Calculated properties

According to BEEF-vdW, In₆BiSb₂Se₃ (C2/m) (remark: doubtful: the cell and its end members may not have kept one structure) has an E_mix (ref. In₂SbSe and In₂BiSe, both P4/mmm) of 0.403 meV per atom.